Simulation summary

Br2 Cd1 I2 Pb1 [#12], applied [010]–[001] shear of +2.25% by rVV10 => calculated smallest direct gap 2.372 eV
GaAlN2 [Pmmn], at 8 GPa by GGA-PBEsol => calculated smallest direct gap 2.641 eV
RbNbO3 (rubidium niobate) [#99] by DFT-LDA => calculated smallest direct gap 2.594 eV
GaTaO4 (gallium tantalate) [#65], +3% [100] uniaxial strain, lateral dimensions fixed by GW (G₀W₀@PBE) => calculated smallest direct gap 3.305 eV
antifluorite magnesium silicide, +1.2% [001] uniaxial strain by r2SCAN+rVV10 => calculated smallest direct gap 2.415 eV [measured: unstrained Mg2Si (Fm-3m): smallest direct gap 2.17 eV]
Cd5 S2 Te3 [#44] by GW (G₀W₀@r2SCAN) => calculated smallest direct gap 1.306 eV
B3As2Sb [P-4m2], on the lattice of B3P2Sb by r²SCAN => calculated smallest direct gap 0.707 eV
Ge2 Sr1 Te3 [#164] by MS0 => calculated smallest direct gap 1.304 eV
Ca4 Se1 Te3 [#65], -3% [010] uniaxial strain by HSE => calculated smallest direct gap 2.255 eV
LiInTe2 (lithium indium telluride) [#166] by HSE => calculated smallest direct gap 0.578 eV [measured: LiInTe2 (tetragonal, I-42d): band gap 1.5 eV (direct)]
Al1 Ga1 K2 O4 [#82] by r²SCAN => calculated smallest direct gap 4.484 eV
Ag1 Cl2 Na1 [#115] by HSE => calculated smallest direct gap 3.849 eV
Ag2CdSiSe3Te [Cm], -3% biaxial strain in the (100) plane by DD-PBE0 => calculated smallest direct gap 1.111 eV
La2Tl2SSe3 [P3m1] by r²SCAN => calculated smallest direct gap 2.610 eV
Hf2 S1 Se5 Zr1 [#156] by r2SCAN0 => calculated smallest direct gap 2.587 eV
Cu2 Mg1 S2 [#166] by HSE12s => calculated smallest direct gap 2.197 eV
C2 Si1 Ti1 [#156], P = 12 GPa by DD-r2SCANH => calculated smallest direct gap 1.495 eV
Au3N (gold(I) nitride) [#221] by DFT-LDA => calculated smallest direct gap 0.868 eV
MgHfSiO5 [Cc], at 12 GPa by DSH => calculated smallest direct gap 8.102 eV
BaGeF6 [R-3m], on the lattice of BaSiF6 by DSH => calculated smallest direct gap 12.48 eV
ZrTiSe4 [P2/m], +3% biaxial strain in the (100) plane by HSE06+D3(BJ) (remark: doubtful) => calculated smallest direct gap 0.344 eV
Al1 C1 Cl4 Cu1 O1 [#2], -1% [100] uniaxial strain by rVV10 => calculated smallest direct gap 3.544 eV
RbBaBi [P63/mmc] by HSEsol => calculated smallest direct gap 0.467 eV, hole mass (harmonic mean over directions) 0.119 m_e
Ag2 F5 O1 P1 [#44] by evGW0@r2SCAN => calculated smallest direct gap 5.588 eV